Compound  Symmetry  Case  Theory  Remark  Surface energy [J/m²]
monoclinic CaBiS₂Br  C2/m  (010)-oriented surface, 6.0 Å film  MACE-MPA-0 (machine-learned potential)  -  0.6
rhombohedral ZnInPS  R3m  (11-20)-oriented surface, 16.0 Å film  vdW-DF2  doubtful: it includes the strain energy of another functional's geometry  0.5